DFT results

CuCdBeGaTe4 (space group I-4), temperature: 300
functional: Boltzmann equation in PET-MAD, on a structure that the potential relaxed and DFT didn't
Tr(κ_L)/3 at 300 K (BTE, ML interatomic potential): 7.95 W/mK
BTE-calculated κ_latt in the direction of easiest heat flow at 300 K (ML interatomic potential): 8.37 W/mK
phonon thermal conductivity κ_ph in the direction where it is lowest, from the Boltzmann equation with an ML potential at 300 K: 7.11 W/mK
κ_L anisotropy (max/min) at 300 K from the phonon BTE with an ML potential: 1.18
mean lattice contribution to the thermal conductivity at 300 K with all elements monoisotopic (Boltzmann equation, machine-learnt potential): 8.14 W/mK
phonon ⟨Γ/ω⟩ at 300 K (MLIP, BTE): 0.97 %

Pt3Se4 (space group R-3m)
functional: optB86b-vdW
density: 10.65 g/cc
formation energy ΔE_cp relative to the most competing phases: 11 meV atom⁻¹
D(E_F): 0.34 per eV per atom

CsRbAl6Ge2Sb4 (space group Pm), temperature: 300
functional: r²SCAN
phonon thermal conductivity along the c axis at 300 K from r2SCAN Boltzmann transport calculations: 1.04 W/mK

CaThTa2O8 (space group C2)
functional: GGA-PBEsol
V/N: 12.8 Å^3/atom

CsBi (space group P21/c)
functional: r²SCAN+rVV10
bulk modulus K: 12 GPa

Fe2Al (space group P-3m1)
functional: revTPSS
magnetization M: 1.44 Bohr magnetons per atom

Sr8Ni7H24 (space group Pm-3m), wavelength: 555, thickness: 200
functional: GGA-PBEsol
b* (yellowness/blueness): -12
chroma: 14
total solar absorptance of a smooth, flat surface: 51 %
daylight transmittance at a film thickness of 200 nm: 2 %
spectral bandwidth of optical hyperbolicity: 0.00 eV
difference in reflectivity between polarization directions at a wavelength of 555 nm: 0 points

Ag9Ir13S24 (space group P-31m)
functional: HSE
V/N: 19.1 Å^3/atom

KZnAlAs2 (space group P3m1)
functional: r²SCAN+rVV10
rigidity modulus: 31 GPa
elastic modulus: 76 GPa

FeInSn2O6 (space group R3)
functional: r²SCAN
bulk modulus K: 152 GPa

Be2Si2C3 (space group R3m)
functional: HSE
computed band gap: 2.77 eV

HgBe4Te5 (space group I-4)
functional: HSEsol
V/N: 23.8 Å^3/atom

CdSc2O4 (space group Fd-3m)
functional: r²SCANh
computed lowest direct bandgap: 4.31 eV
density: 4.88 g/cc
formation energy ΔE_cp relative to the most competing phases: -3 meV atom⁻¹

KZnCrO4F (space group C2/c)
functional: HSE
computed lowest direct bandgap: 3.99 eV

Mg3Pb2 (space group R-3c)
functional: r²SCAN
ΔE_f: -0.07 eV atom⁻¹

NaGaSb4 (space group F222)
functional: r²SCAN+rVV10
magnetization M: 0.00 Bohr magnetons per atom